DFT results

Within transition-state theory on rev-vdW-DF2//r²SCAN+rVV10, the reaction OH* + nPrCOOH → C4H7O2* + H2O (nPrCOOH = butanoic acid) on amorphous SiO2 with 4.1 OH per nm² (1.45 nm² cell, gas at 10 Pa) (remark: not checked against measurements; one patch of a glass that a learned potential made; the slab has a lower form) is found to have an Arrhenius activation energy for desorption of the gaseous product at 250 °C of 0.52 eV and a log10 of the desorption rate constant of the gaseous product in s⁻¹ at 250 °C of 10.6.